{"formula": "alpha-cristobalite SiO2 (101) surface carrying 4.9 × 10¹⁴ single silanols/cm²", "case": "band of the Hf-Cl stretch of Cl bonded to Hf (one mode per cell) at the reacting site after the step O-HfCl3* + H → O-HfCl2* + HCl (earlier: HfCl4 binds at O-H and loses Cl as HCl), 1.6 nm² cell", "xc": "r²SCAN+rVV10", "remark": "not checked against measurements; the product may have lower forms; less sure, as it couples to atoms that were held", "integrated IR absorption intensity per cell, polarised along the surface normal [km/mol]": 4.7}